Ag$_3$SeF$_2$ (space group Immm, #71), neutral vacant Se site (Va$_\text{Se}$), simulation box of 30 atoms by BLYP -> density of states within about 0.4 eV of the Fermi level 0.202 states/eV per atom
TiTaCo$_3$Cu (space group R3m, #160), Ti-site Sc (Sc$_\text{Ti}$), 1/4 substitution by HSE06 -> density of states within about 0.4 eV of the Fermi level 0.673 states/eV per atom
CuPS (space group Pnma, #62), neutral interstitial Cu (Cu$_\text{i}$), simulation box of 24 atoms by mTASK -> density of states within about 0.4 eV of the Fermi level 0.081 states/eV per atom
CrFeAs (space group P-62m), W substituting for Cr, 1 in 9 by optPBE-vdW (remark: not the ground state; doubtful: it includes the strain energy of another functional's geometry) -> substitution energy 0.34 eV
Ti$_2$MoAu (space group Fm$\bar{3}$m, #225), (110)-oriented surface, 6.7 Å thin film by r2SCAN+SOC -> density of states within about 0.2 eV of the Fermi level 0.927 states/eV per atom
PtZn$_3$ (space group I4/mmm, #139), (100)-oriented surface, 9.5 Å thin film by AM05 -> work function 3.71 eV
SrV$_2$O$_6$ (space group C2/m, #12), (110)-oriented surface, 10.0 Å thin film by SCAN+rVV10 (remark: doubtful: it includes the strain energy of another functional's geometry) -> surface energy 0.68 J/m²
Ta$_2$Nb$_2$MoP$_5$ (space group P$\bar{6}$m2, #187), Ta-site Bi (Bi$_\text{Ta}$), 1/6 substitution by r2SCAN-L (remark: doubtful: it includes the strain energy of another functional's geometry) -> substitution energy 5.38 eV
HgS (space group Pmmn, #59), (100)-oriented surface, 4.2 Å thin film by HSE06 -> surface energy 0.13 J/m²
In$_4$NP$_3$ (space group R3m, #160), In-site Pb (Pb$_\text{In}$) (site 6 of 8), 4.17% Pb doping by HSE06 -> theoretical gap between filled and empty levels 0.000 eV
InGa$_3$P$_3$As (space group R3m, #160), (11$\bar{2}$0)-oriented surface, 5.9 Å thin film by SevenNet-l3i5 (machine-learned potential) -> surface energy 0.57 J/m²
BaAgGa$_3$ (space group I4mm, #107), (100)-oriented surface, 4.5 Å thin film by LDA (remark: doubtful: it includes the strain energy of another functional's geometry) -> surface energy 1.01 J/m²
Ru$_3$OsTe$_4$Se$_4$ (space group C2/m, #12) by PET-MAD-S 1.6 (machine-learned potential) -> energy of formation -0.34 eV per atom
Co$_3$Si (space group I4/mmm, #139), (100)-oriented surface, 7.1 Å thin film by HSE06 -> net moment 1.24 μB per atom
Ga$_2$Si$_2$O$_7$ (space group P2$_1$/c, #14), (010)-oriented surface, 4.7 Å thin film by PBEsol -> surface energy 1.00 J/m²
beta-Ti3Au (space group Pm-3n), Ni substituting for Au, 12.5% Ni by HSE06 -> density of states within about 0.4 eV of the Fermi level 0.706 states/eV per atom